At the scalar-relativistic r²SCAN level, a free pair of neutral chromium and xenon atoms (for the lowest state found, signed by the polarity of the xenon end) shows a dipole moment (1.3 Å apart) of -0.83 D, a dipole moment (1.4 Å apart) of -1.11 D, a dipole moment (1.5 Å apart) of -1.06 D, a dipole moment (1.6 Å apart) of -0.83 D, a dipole moment (1.8 Å apart) of 0.24 D and a dipole moment (2 Å apart) of 3.61 D. At the LDA on r²SCAN+rVV10 geometries level, a wurtzite-phase Al<sub>0.75</sub>Sc<sub>0.25</sub>N (0001) layer between two grounded Ti-terminated TiB<sub>2</sub> (0001) contacts (TiB<sub>2</sub> of AlB<sub>2</sub> structure type constrained to the film's in-plane cell, ordered alloy 8 cationic layers thick with minority cations along zigzag chains, one domain, sharp interfaces) (remark: the same calculation in r2SCAN+rVV10 missed its lab check; the electrode is strained by up to 6.8%; includes any change in the interface's bonding) shows a change in the electron barrier on polarization switching (pointing away from the electrode minus toward it) of -0.36 eV. According to r²SCAN-D4//ωB97X-D3(BJ), the dissociative (e,2e) reaction of gas-phase GeCl<sub>2</sub>Br<sub>2</sub> leading to neutral GeClBr<sub>2</sub> and the Cl⁺ ion (remark: not checked against measurements) has a thermochemical threshold energy at 0 K of 16.62 eV. According to DFT-PBEsol, (Al + P)-doped rutile TiO<sub>2</sub> (8-f.u. cell, Ti sites substituted with 1 Al and 1 P) (lowest-energy configuration in the search, zero-stress geometry, symmetry P1, a ≤ b along the parent rutile axes) (remark: not checked against measurements; undoped rutile TiO2 comes out much too soft; includes local shifts around the defects) has a mean polar displacement of Ti along a of 0.039 Å, a mean polar displacement of Ti along b of 0.045 Å and a mean polar displacement of Ti along c of 0.009 Å. At the PBEsol + a Boltzmann-Landauer line model level, a polycrystalline L12 Al3Sc interconnect line with a 2 nm nonconducting liner (2:1 depth:width trench, 295 K, diffuse surface scattering, grain length = wire width) (remark: not checked against measurements; some of the line model's inputs missed their lab checks; the grain boundaries' resistance may depend on the cell) shows a resistance per length (10 nm wide trench) of 4670 Ω/μm, a resistance per length (15 nm wide trench) of 999 Ω/μm, a resistance per length (20 nm wide trench) of 381 Ω/μm and a resistance per length (50 nm wide trench) of 26.7 Ω/μm. At the DFT-r2SCAN level, Ti substituting for Al at the (112)[1-10] symmetric tilt grain boundary in θ-CuAl2 (substituting for Al 0.9 Å from the boundary plane, one solute atom per 0.83 nm²) (remark: not checked against measurements) shows a segregation energy from a substitutional site in bulk CuAl2 (negative if bound) of -0.44 eV. According to r²SCAN + T-matrix and Boltzmann transport, Ag on Ga's site in wurtzite GaN in P63mc (charge -2, no free-carrier scattering, 1e20 defects/cm³, 300 K, relaxation-time approximation) (remark: this method missed its lab check on dopants that give free carriers; the defect's scattering is probably a little low) has a phonon frequency (below which 50% of the heat is carried) of 2.3 THz and a phonon mean free path (below which 50% of the heat is carried) of 240 nm. At the ωB97M-V/SMD//B3LYP-D4 with 12 explicit outer waters level, the complexation equilibrium [Ni(H<sub>2</sub>O)<sub>6</sub>]²⁺ + HO<sub>2</sub>⁻ ⇌ [Ni(HO<sub>2</sub>)(H<sub>2</sub>O)<sub>5</sub>]⁺ + H<sub>2</sub>O in water (ligand, in any protonation state: peroxide) (remark: this method missed its lab check; the method's mean absolute error on like measurements is 1.8 log units) shows a log10 of the binding constant at 25 °C of 5.6 and a standard Gibbs energy of reaction at 25 °C of -31.8 kJ/mol. According to ωB97M-V//ωB97X-D3(BJ), the gas-phase ion-pair formation e⁻ + AsHMe → AsH⁻ + CH3⁺ + e⁻ (remark: not checked against measurements) has a thermochemical threshold energy at 0 K of 11.21 eV. According to DFT-HSE06, a defect pair of an O vacancy and Al replacing Ga (V<sub>O</sub>–Al<sub>Ga</sub>) in IGZO in P2/m (ordered-cation cell, O site, neighbours 1 Ga + 3 In, d<sub>avg</sub> = 2.15 Å, M = 1 μB (q = +1), M = 0 μB (q = 0), metastable at q = 0) (remark: one charge is never the lowest (negative U); the pair isn't bound at some charges; such barriers missed their lab check, and real ones can be far lower) has a classical capture barrier from the configuration-coordinate curves (electron capture at charge +1) of 0.12 eV and a classical capture barrier from the configuration-coordinate curves (hole capture at charge 0) of 0.91 eV. At the HSE06 on r²SCAN geometries level, the intrinsic stacking fault (ISF) on (111) in zinc selenide in F-43m (ε<sub>∥</sub> = −2% (biaxial, in-plane, tension positive), repeat distance 46 Å) (remark: not checked against measurements) shows a theoretical band gap without the fault of 2.447 eV. At the scalar-relativistic r²SCAN level, a free pair of neutral calcium and technetium atoms (ΔE = E<sub>pair</sub> − ΣE_atom, lowest electronic state identified) (remark: not checked against measurements) shows an interaction energy (0.25 Å apart) of 9057.1 eV, an interaction energy (0.3 Å apart) of 6018.3 eV, an interaction energy (0.35 Å apart) of 4119.6 eV, an interaction energy (0.4 Å apart) of 2854.3 eV, an interaction energy (0.45 Å apart) of 2047.1 eV and an interaction energy (0.5 Å apart) of 1509.3 eV. At the detailed balance with unit sticking on rev-vdW-DF2 level, the CO<sub>2</sub> adsorbate on the Al/Ni-terminated NiAl(110) facet (remark: this method missed its lab check on binding energies) shows a log10 of the desorption rate constant in s⁻¹ (200 °C) of 9.1, a log10 of the desorption rate constant in s⁻¹ (300 °C) of 10.3 and a log10 of the desorption rate constant in s⁻¹ (400 °C) of 11.2. According to DFT-PBEsol, randomly placed Si vacancies in Ni2Si in Pnma (12.0 per 100 lattice sites, or 36% of the Si sites) (remark: the lattice partly rebuilt itself on relaxing; not fully relaxed) has a density of 7.75 g/cm³ and a volume change from the perfect crystal with as many sites (uncertain by 0.5 points or more) of -8.7 %. According to DFT-PBEsol, wurtzite ZnO with Li on 16.7% of the cation sites and Al on 16.7% of the cation sites (stress-free, one quasi-random Zn32Li8Al8O48 cell, single domain) (remark: not checked against measurements) has an elastic constant C11 of 174 GPa, an elastic constant C12 of 93 GPa, an elastic constant C13 of 82 GPa, an elastic constant C33 of 173 GPa and an elastic constant C44 of 39 GPa. According to a collision-limit estimate on PBE0-D3(BJ) with Lindemann falloff, the gas-phase reaction Al(N(CH3)2)Cl2 → AlCl2 + N(CH3)2 (remark: not checked against measurements) has a log10 of an upper bound on the rate constant in s⁻¹ (300 °C, in 100 Pa of N2) of -13.8. According to r²SCAN-D4//PBE0-D3(BJ), the gas-phase reaction SiH2Cl2 + H2O → SiHCl2(OH) + H2 has a reaction enthalpy at 298 K of -105.2 kJ/mol. At the r²SCAN+rVV10 level, rs-AlN with 25 cation% Sc (zero stress, one Al<sub>36</sub>Sc<sub>12</sub>N<sub>48</sub> special quasirandom structure (SQS)) shows a lattice constant a of 4.170 Å. According to ωB97X-D3(BJ), the gas-phase protolysis Ni(tmeda)Cl2 + CH3OH → Ni(tmeda)(CH3O)Cl + HCl (tmeda: tetramethylethylenediamine) has a Ni-O distance (new bond in the first product) of 1.87 Å, a Ni-O Mayer bond order (new bond in the first product) of 0.75, a Hirshfeld charge on the Ni in the first product of 0.30 e, a H-Cl distance (new bond in the second product) of 1.28 Å and a H-Cl Mayer bond order (new bond in the second product) of 0.99. According to r²SCAN+rVV10//rev-vdW-DF2, Cl–H bond cleavage in adsorbed HCl on Ir(111), leaving Cl* and H* (remark: the same calculation in rev-vdW-DF2 missed its lab check) has an activation barrier from the adsorbed reactant of 0.02 eV and an energy of the transition state relative to the gas-phase reactant of -0.37 eV. According to HSE06 on r²SCAN geometries, an O atom (bonded to 2 In and 2 Zn at 1.99 to 2.19 Å) in amorphous oxide with a metal composition of In:Ga:Zn = 5:1:6 (defect-free, melt-quenched sample 3) (remark: such values missed their lab check; a learned potential made the glass; the sign means little, as η is near 1) has a quadrupole coupling C_Q of ¹⁷O of 3.45 MHz. At the binary-encounter-Bethe (BEB) theory on Hartree-Fock orbitals with an ωB97M-V threshold level, gaseous CuF(vtms) (name: fluoro(vinyltrimethylsilane)copper) (remark: not checked against measurements; its ionization threshold is unsure; Hartree-Fock's electronic state may differ from DFT's) shows an electron-impact ionization rate coefficient (Maxwellian electrons, kT = 2 eV) of 2e-16 m³/s, an electron-impact ionization rate coefficient (Maxwellian electrons, kT = 3 eV) of 2e-15 m³/s, an electron-impact ionization rate coefficient (Maxwellian electrons, kT = 5 eV) of 1.6e-14 m³/s and an electron-impact ionization rate coefficient (Maxwellian electrons, kT = 10 eV) of 1e-13 m³/s. At the RPBE on rescaled PBEsol geometries level, O atom adsorption on the (111) surface of copper in Fm-3m (non-reconstructed (557) vicinal, terraces 12.4 Å across bounded by close-packed type-A steps (square-faceted risers), O line density 1 per 7.6 Å of step) (remark: not checked against measurements) shows a binding energy to the step (from its best terrace site to its best step site, positive if it gathers at steps) of 0.20 eV, a change in the step energy per length (on moving the O from the terrace to the step) of -25 meV/Å, a log10 of the ratio of its best step site's occupancy to its best terrace site's (dilute Boltzmann estimate at 25 °C) of 3.3, a log10 of the ratio of its best step site's occupancy to its best terrace site's (dilute Boltzmann estimate at 200 °C) of 2.1 and a log10 of the ratio of its best step site's occupancy to its best terrace site's (dilute Boltzmann estimate at 400 °C) of 1.5. At the r²SCAN+rVV10//rev-vdW-DF2 level, the breakup of surface-bound SiH<sub>2</sub>I into surface-bound SiH<sub>2</sub> and I fragments on (021)-oriented, Si-terminated C49 TiSi<sub>2</sub> (crystal axes chosen so that a < c < b) (remark: the same calculation in rev-vdW-DF2 missed its lab check) shows an activation barrier from the adsorbed reactant of 0.40 eV.